DFT results

Ag₃Cd₂SbO₆ (space group C2/m, No. 12) was studied in r2SCAN (remark: doubtful), where its harmonic mean of the directional hole effective masses equals 3.097 m_e.